Simulation summary

Formula, Symmetry, System, Theory, Result
ZrS2, -, "sheet, two layers, turned 180°, S over S", HSE06 hybrid DFT, ionization potential 7.04 eV
MoReS2TeSe, Pm, 1 + 1 superlattice, PBE+D3(BJ), density of states within about 0.4 eV of the Fermi level 0.423 states/eV per atom